First-principles data

## Re at the fcc Cu Σ5 (310)[001] symmetric tilt GB, substituting for Cu 3.3 Å from the boundary plane, one solute atom per 0.81 nm²
DFT (r2SCAN) results
remark: this method missed its lab check
solute segregation energy, referenced to a substitutional site in bulk Cu (negative values favour segregation): -0.16 eV